Calculated properties

## O₂ on unpassivated, bare Cu(100), intact molecule, surface coverage 0.99 nm^-2
r2SCAN+rVV10 results
shortest adsorbate–surface O–Cu distance: 1.93 Å
largest change in d(O–O) from the free to the adsorbed molecule: 0.292 Å